Computed values

LAK on r²SCAN geometries predicts that an O atom (bonded to 2 In and 2 Zn; 2.96 Å from the defect) at an O vacancy holding one H (charge -1; as H on metal; the missing O was bonded to 2 In and 2 Zn; nearest metals Zn at 1.9 Å, In at 2.1 Å, In at 2.3 Å, Zn at 2.7 Å and Zn at 3.2 Å) in amorphous In-Zn oxide (In:Zn = 1:2) (remark: such values missed their lab check; a learned potential made the glass; it may ionize in a larger cell; metals trap two of the electrons, and in HSE06 such forms are almost never as stable as charge +1) has a ¹⁷O C_Q of 1.65 MHz. HSE06 on r²SCAN geometries gives an O atom (bonded to 2 Ga and 2 Zn; to 1 In, 2 Ga and 1 Zn without the defect; 1.84 Å from the defect) at an O vacancy with one H 3.9 Å away (charge -1; as H on metal; the missing O was bonded to 1 In, 2 Ga and 1 Zn; the metals nearest to the vacant site are Zn at 1.5 Å, Ga at 1.8 Å, Ga at 2.1 Å, Zn at 2.6 Å and In at 3.6 Å) in amorphous indium gallium zinc oxide with an atomic ratio of In:Ga:Zn = 2:3:1 (remark: such values missed their lab check; a learned potential made the glass; metals trap two of the electrons, and in HSE06 such forms are almost never as stable as charge +1) a ¹⁷O C_Q of 2.80 MHz. LAK on r²SCAN geometries predicts that an O atom (bonded to 2 In and 1 Ga at 1.95 to 2.15 Å) in amorphous In-Ga-O with In:Ga = 1:2 (no defects, quench #4) (remark: such values missed their lab check; a learned potential made the glass) has a ¹⁷O C_Q of 4.99 MHz. LAK on r²SCAN geometries gives an O atom (bonded to 1 Ga and 3 Zn; 3.63 Å from the defect) at interstitial H (charge -1; as H on metal; nearest metals Zn at 1.6 Å, Zn at 1.7 Å, Zn at 2.9 Å, Zn at 3.1 Å and Zn at 3.2 Å) in amorphous indium gallium zinc oxide with an atomic ratio of In:Ga:Zn = 1:3:6 (remark: such values missed their lab check; a learned potential made the glass; usually not the lowest form at this charge; includes a lasting rearrangement of the glass; the sign means little, as η is near 1) a ¹⁷O C_Q of -3.58 MHz. r2SCAN meta-GGA gives an O atom (bonded to 3 In and 1 Ga; 3.13 Å from the defect) at interstitial H (charge -1; as H on metal; nearest metals In at 1.8 Å, Ga at 2.0 Å, Zn at 2.0 Å, Ga at 2.8 Å and Ga at 3.1 Å) in amorphous indium gallium zinc oxide with an atomic ratio of In:Ga:Zn = 3:2:1 (remark: such values missed their lab check; a learned potential made the glass; usually not the lowest form at this charge) a ¹⁷O C_Q of -1.64 MHz and an EFG asymmetry parameter η of 0.61. r2SCAN meta-GGA predicts that an O atom (bonded to 3 Ga; 3.63 Å from the defect) at an O vacancy holding two H (charge +2; as one H on metal and a hydroxyl; the missing O was bonded to 4 Zn; nearest metals Zn at 1.8 Å, Zn at 1.9 Å, Zn at 2.1 Å, Zn at 2.4 Å and Zn at 3.4 Å) in amorphous Ga-Zn-O with Ga:Zn = 1:2 (remark: such values missed their lab check; a learned potential made the glass) has a ¹⁷O C_Q of 5.88 MHz and an EFG asymmetry parameter η of 0.22. r²SCAN with semicore states gives an O atom (bonded to 2 Ga and 1 Zn at 1.82 to 2.18 Å) in amorphous Ga-Zn-O with Ga:Zn = 1:1 (no defects, quench #3) (remark: such values missed their lab check; a learned potential made the glass) a ¹⁷O C_Q of 3.93 MHz. LAK on r²SCAN geometries predicts that an O atom (bonded to 1 In and 2 Zn at 1.82 to 2.12 Å) in amorphous indium gallium zinc oxide with an atomic ratio of In:Ga:Zn = 1:3:2 (no defects, quench #8) (remark: such values missed their lab check; a learned potential made the glass) has a ¹⁷O C_Q of -2.47 MHz. LAK on r²SCAN geometries predicts that an O atom (bonded to 2 Ga and 1 Zn; 3.84 Å from the defect) at an O vacancy holding one H (charge +1; as H on metal; the missing O was bonded to 1 In and 2 Ga; nearest metals Ga at 1.8 Å, Ga at 1.9 Å, In at 2.4 Å, Ga at 3.2 Å and Ga at 3.5 Å) in amorphous In-Ga-Zn oxide (In:Ga:Zn = 1:4:1) (remark: such values missed their lab check; a learned potential made the glass) has a ¹⁷O C_Q of 4.87 MHz. r2SCAN meta-GGA gives an O atom (bonded to 2 In and 2 Zn; 3.28 Å from the defect) at an O vacancy with one H 4.1 Å away (charge -1; as H on metal; the missing O was bonded to 1 In and 3 Zn; the metals nearest to the vacant site are In at 1.4 Å, Zn at 1.8 Å, Zn at 2.1 Å, Zn at 2.7 Å and Zn at 3.3 Å) in amorphous In-Zn-O with In:Zn = 1:3 (remark: such values missed their lab check; a learned potential made the glass; it may ionize in a larger cell; metals trap two of the electrons, and in HSE06 such forms are almost never as stable as charge +1; the sign means little, as η is near 1) a ¹⁷O C_Q of 2.45 MHz and an EFG asymmetry parameter η of 0.98. LAK on r²SCAN geometries gives an O atom (bonded to 2 In and 2 Zn at 1.94 to 2.10 Å) in amorphous In-Zn-O with In:Zn = 1:1 (no defects, quench #6) (remark: such values missed their lab check; a learned potential made the glass) a ¹⁷O C_Q of -1.96 MHz. HSE06 on r²SCAN geometries predicts that an O atom (bonded to 2 In and 1 Ga; 2.76 Å from the defect) at interstitial H (charge +1; as a hydroxyl; nearest metals Ga at 2.2 Å, Ga at 2.5 Å, In at 2.7 Å, In at 2.8 Å and Ga at 2.8 Å) in amorphous In-Ga-O with In:Ga = 2:1 (remark: such values missed their lab check; a learned potential made the glass) has a ¹⁷O C_Q of 4.71 MHz. HSE06 on r²SCAN geometries predicts that an O atom (bonded to 3 In and 1 Zn; to 2 In and 2 Zn without the defect; 2.67 Å from the defect) at interstitial H (charge -1; as H on metal; nearest metals Zn at 1.6 Å, Zn at 2.2 Å, Zn at 2.7 Å, In at 2.8 Å and Zn at 3.0 Å) in amorphous In-Zn-O with In:Zn = 2:1 (remark: such values missed their lab check; a learned potential made the glass; usually not the lowest form at this charge; includes a lasting rearrangement of the glass) has a ¹⁷O C_Q of 3.01 MHz. r2SCAN meta-GGA predicts that an O atom (bonded to 3 In and 1 Zn; 3.52 Å from the defect) at an O vacancy with one H 2.3 Å away (charge -1; as H on metal; the missing O was bonded to 3 In and 1 Ga; the metals nearest to the vacant site are Ga at 1.8 Å, In at 2.1 Å, In at 2.3 Å, In at 2.7 Å and Zn at 3.0 Å) in amorphous indium gallium zinc oxide with an atomic ratio of In:Ga:Zn = 3:1:2 (remark: such values missed their lab check; a learned potential made the glass; the structure isn't a minimum in HSE06; it may ionize in a larger cell; metals trap two of the electrons, and in HSE06 such forms are almost never as stable as charge +1) has a ¹⁷O C_Q of -3.37 MHz and an EFG asymmetry parameter η of 0.05. r²SCAN with semicore states gives an O atom (bonded to 1 In and 2 Ga at 1.85 to 2.20 Å) in amorphous indium gallium zinc oxide with an atomic ratio of In:Ga:Zn = 2:1:1 (no defects, quench #8) (remark: such values missed their lab check; a learned potential made the glass) a ¹⁷O C_Q of 5.76 MHz. LAK on r²SCAN geometries gives an O atom (bonded to 1 In and 2 Ga; 3.35 Å from the defect) at an O vacancy (charge 0; the missing O was bonded to 2 In and 1 Ga; nearest metals Ga at 1.6 Å, In at 2.0 Å, In at 2.3 Å, In at 3.6 Å and In at 3.7 Å) in amorphous In-Ga-O with In:Ga = 1:1 (remark: such values missed their lab check; a learned potential made the glass) a ¹⁷O C_Q of 4.78 MHz. r²SCAN with semicore states predicts that an O atom (bonded to 1 In, 2 Ga and 1 Zn at 1.92 to 2.35 Å) in amorphous indium gallium zinc oxide with an atomic ratio of In:Ga:Zn = 2:1:2 (no defects, quench #5) (remark: such values missed their lab check; a learned potential made the glass) has a ¹⁷O C_Q of 2.43 MHz. r2SCAN meta-GGA gives an O atom (bonded to 2 In and 1 Ga; 2.85 Å from the defect) at interstitial H (charge -1; as H on metal; nearest metals In at 1.8 Å, Ga at 2.3 Å, In at 2.9 Å, In at 2.9 Å and In at 3.7 Å) in amorphous indium gallium zinc oxide with an atomic ratio of In:Ga:Zn = 10:1:1 (remark: such values missed their lab check; a learned potential made the glass; usually not the lowest form at this charge) a ¹⁷O C_Q of -4.19 MHz and an EFG asymmetry parameter η of 0.26. r²SCAN with semicore states gives an O atom (bonded to 4 Zn at 1.93 to 2.04 Å) in amorphous In-Ga-Zn oxide (In:Ga:Zn = 2:1:3) (defect-free, quenched sample 7) (remark: such values missed their lab check; a learned potential made the glass) a ¹⁷O C_Q of -2.50 MHz. HSE06 on r²SCAN geometries gives an O atom (bonded to 2 In and 1 Ga; to 3 In and 1 Ga without the defect; 2.90 Å from the defect) at an O vacancy holding two H (charge +2; as one H on metal and a hydroxyl; the missing O was bonded to 3 In; nearest metals In at 2.1 Å, In at 2.1 Å, In at 2.2 Å, In at 3.0 Å and In at 3.5 Å) in amorphous indium gallium zinc oxide with an atomic ratio of In:Ga:Zn = 4:1:1 (remark: such values missed their lab check; a learned potential made the glass; the structure isn't a minimum in HSE06) a ¹⁷O C_Q of 3.76 MHz. HSE06 on r²SCAN geometries gives an O atom (bonded to 1 In and 3 Zn; 3.57 Å from the defect) at an O vacancy holding one H (charge -1; as H on metal; the missing O was bonded to 2 In and 1 Zn; nearest metals In at 1.7 Å, Zn at 1.8 Å, In at 2.6 Å, Zn at 2.8 Å and In at 3.0 Å) in amorphous In-Zn-O with In:Zn = 1:5 (remark: such values missed their lab check; a learned potential made the glass; it may ionize in a larger cell; metals trap two of the electrons, and in HSE06 such forms are almost never as stable as charge +1) a ¹⁷O C_Q of -3.27 MHz. r2SCAN meta-GGA gives an O atom (bonded to 2 In and 2 Zn; to 2 In and 1 Zn without the defect; 3.86 Å from the defect) at interstitial H (charge -1; as a hydroxyl; nearest metals Zn at 2.5 Å, In at 2.5 Å, Zn at 2.5 Å, In at 2.6 Å and Zn at 2.6 Å) in melt-quenched amorphous InGaZnO4 (quench rate 3 K/ps) (remark: such values missed their lab check; a learned potential made the glass; it may ionize in a larger cell; metals trap two of the electrons, and in HSE06 such forms are almost never as stable as charge +1; includes a lasting rearrangement of the glass) a ¹⁷O C_Q of -3.23 MHz and an EFG asymmetry parameter η of 0.76. LAK on r²SCAN geometries gives an O atom (bonded to 3 In and 1 Zn; to 4 In without the defect; 2.57 Å from the defect) at interstitial H (charge -1; as H on metal; nearest metals In at 1.8 Å, In at 2.3 Å, In at 2.5 Å, In at 3.1 Å and In at 3.1 Å) in amorphous In-Zn-O with In:Zn = 5:1 (remark: such values missed their lab check; a learned potential made the glass; usually not the lowest form at this charge; includes a lasting rearrangement of the glass; the sign means little, as η is near 1) a ¹⁷O C_Q of 3.24 MHz. r²SCAN with semicore states gives an O atom (bonded to 3 Ga at 1.88 to 1.91 Å) in amorphous Ga-Zn-O with Ga:Zn = 5:1 (no defects, quench #5) (remark: such values missed their lab check; a learned potential made the glass) a ¹⁷O C_Q of 6.09 MHz.